{"compound": "boron–strontium neutral-atom pair in isolation", "system": "lowest electronic state found, head-on collision, by centre-of-mass energy", "method": "scalar-relativistic PBE0", "remark": "not checked against measurements", "minimum approach distance at an energy of 1 eV [Å]": 1.867, "minimum approach distance at an energy of 3 eV [Å]": 1.674, "minimum approach distance at an energy of 10 eV [Å]": 1.353, "minimum approach distance at an energy of 30 eV [Å]": 1.083, "minimum approach distance at an energy of 100 eV [Å]": 0.815, "minimum approach distance at an energy of 300 eV [Å]": 0.575}
{"compound": "manganese–zirconium neutral-atom pair in isolation", "system": "lowest electronic state found, head-on collision, by centre-of-mass energy", "method": "scalar-relativistic Hartree-Fock", "remark": "not checked against measurements", "minimum approach distance at an energy of 10 eV [Å]": 1.608, "minimum approach distance at an energy of 30 eV [Å]": 1.287, "minimum approach distance at an energy of 100 eV [Å]": 1.011, "minimum approach distance at an energy of 300 eV [Å]": 0.801, "minimum approach distance at an energy of 1000 eV [Å]": 0.587, "minimum approach distance at an energy of 3000 eV [Å]": 0.4062}
{"compound": "gallium–bismuth neutral-atom pair in isolation", "system": "lowest electronic state found, head-on collision, by centre-of-mass energy", "method": "scalar-relativistic Hartree-Fock", "remark": "not checked against measurements", "minimum approach distance at an energy of 300 eV [Å]": 0.935, "minimum approach distance at an energy of 1000 eV [Å]": 0.690, "minimum approach distance at an energy of 3000 eV [Å]": 0.506}
{"compound": "system of two uncharged Se atoms in free space", "system": "lowest electronic state found, head-on collision, by centre-of-mass energy", "method": "scalar-relativistic LDA", "remark": "not checked against measurements", "minimum approach distance at an energy of 1 eV [Å]": 1.673, "minimum approach distance at an energy of 3 eV [Å]": 1.623, "minimum approach distance at an energy of 10 eV [Å]": 1.501, "minimum approach distance at an energy of 30 eV [Å]": 1.319, "minimum approach distance at an energy of 100 eV [Å]": 1.059, "minimum approach distance at an energy of 300 eV [Å]": 0.821}
{"compound": "chlorine–ruthenium neutral-atom pair in isolation", "system": "lowest electronic state found, head-on collision, by centre-of-mass energy", "method": "scalar-relativistic ωB97M-V", "remark": "not checked against measurements", "minimum approach distance at an energy of 1000 eV [Å]": 0.553, "minimum approach distance at an energy of 3000 eV [Å]": 0.379}
{"compound": "an isolated pair of neutral He and La atoms", "system": "lowest electronic state found, head-on collision, by centre-of-mass energy", "method": "scalar-relativistic LDA", "remark": "not checked against measurements", "minimum approach distance at an energy of 1 eV [Å]": 1.808, "minimum approach distance at an energy of 3 eV [Å]": 1.567, "minimum approach distance at an energy of 10 eV [Å]": 1.269, "minimum approach distance at an energy of 30 eV [Å]": 0.980, "minimum approach distance at an energy of 100 eV [Å]": 0.702, "minimum approach distance at an energy of 300 eV [Å]": 0.4839}
{"compound": "an isolated pair of neutral Kr and Bi atoms", "system": "lowest electronic state found, head-on collision, by centre-of-mass energy", "method": "scalar-relativistic PBE0", "remark": "not checked against measurements; lacks spin-orbit coupling, which matters here", "minimum approach distance at an energy of 1 eV [Å]": 2.792, "minimum approach distance at an energy of 3 eV [Å]": 2.317, "minimum approach distance at an energy of 10 eV [Å]": 1.918, "minimum approach distance at an energy of 30 eV [Å]": 1.598, "minimum approach distance at an energy of 100 eV [Å]": 1.260}
{"compound": "phosphorus–bismuth neutral-atom pair in isolation", "system": "lowest electronic state found, head-on collision, by centre-of-mass energy", "method": "scalar-relativistic r²SCAN", "remark": "not checked against measurements; lacks spin-orbit coupling, which matters here", "minimum approach distance at an energy of 1 eV [Å]": 1.834, "minimum approach distance at an energy of 3 eV [Å]": 1.763, "minimum approach distance at an energy of 10 eV [Å]": 1.611, "minimum approach distance at an energy of 30 eV [Å]": 1.395, "minimum approach distance at an energy of 100 eV [Å]": 1.104}
{"compound": "an isolated pair of neutral Kr and Lu atoms", "system": "lowest electronic state found, head-on collision, by centre-of-mass energy", "method": "scalar-relativistic LDA", "remark": "not checked against measurements", "minimum approach distance at an energy of 1 eV [Å]": 2.373, "minimum approach distance at an energy of 3 eV [Å]": 2.097, "minimum approach distance at an energy of 10 eV [Å]": 1.780, "minimum approach distance at an energy of 30 eV [Å]": 1.488, "minimum approach distance at an energy of 100 eV [Å]": 1.178, "minimum approach distance at an energy of 300 eV [Å]": 0.919}
{"compound": "an isolated pair of neutral Kr and Sb atoms", "system": "lowest electronic state found, head-on collision, by centre-of-mass energy", "method": "scalar-relativistic CCSD(T)", "remark": "not checked against measurements", "minimum approach distance at an energy of 1 eV [Å]": 2.799, "minimum approach distance at an energy of 3 eV [Å]": 2.304, "minimum approach distance at an energy of 10 eV [Å]": 1.872, "minimum approach distance at an energy of 30 eV [Å]": 1.552, "minimum approach distance at an energy of 100 eV [Å]": 1.215, "minimum approach distance at an energy of 300 eV [Å]": 0.937}
{"compound": "cobalt–copper neutral-atom pair in isolation", "system": "lowest electronic state found, head-on collision, by centre-of-mass energy", "method": "scalar-relativistic LDA", "remark": "not checked against measurements", "minimum approach distance at an energy of 1000 eV [Å]": 0.527, "minimum approach distance at an energy of 3000 eV [Å]": 0.3766}
{"compound": "an isolated pair of neutral Si and Ge atoms", "system": "lowest electronic state found, head-on collision, by centre-of-mass energy", "method": "scalar-relativistic ωB97M-V", "remark": "not checked against measurements", "minimum approach distance at an energy of 1 eV [Å]": 1.689, "minimum approach distance at an energy of 3 eV [Å]": 1.599, "minimum approach distance at an energy of 10 eV [Å]": 1.421, "minimum approach distance at an energy of 30 eV [Å]": 1.190, "minimum approach distance at an energy of 100 eV [Å]": 0.911, "minimum approach distance at an energy of 300 eV [Å]": 0.694}